Computed values

Q: What does GGA-PBEsol give for trigonal C1 N2 Nb6 (P-3m1) (-3% biaxial (0001) strain at constant perpendicular cell length)?
A: The computed band gap E_g is 0.00 eV.

Q: What does BLYP give for L12 NbRu3?
A: The volume per atom is 15.4 Å^3/atom.

Q: What does GGA-PBEsol give for ReCl6 (R-3)?
A: The total magnetic moment per atom is 0.14 μB/atom.

Q: What does GGA-PBEsol give for monoclinic GaAlO3 (C2/m)?
A: The volume per atom is 10.1 Å^3/atom.

Q: What does GGA-PBEsol give for orthorhombic Hf1 N4 V1 Zr2 (Pmm2) (without spin polarization) (remark: doubtful: it includes the strain energy of another functional's geometry)?
A: The energy relative to the solution obtained from ferromagnetic initial spins is 20.46 meV per V atom.

Q: What does LDA give for orthorhombic O4 V1 W1 (Cmmm) (under biaxial strain of +2% in the (001) plane)?
A: The volume per atom is 10.2 Å^3/atom.

Q: What does revPBE give for cubic GaSb?
A: The volume per atom is 30.6 Å^3/atom.

Q: What does GGA-PBEsol give for trigonal Al1 B5 Sb6 (P3m1)?
A: The D(E) averaged from about 0.4 eV below to about 0.4 eV above E_F is 0.113 states/eV per atom.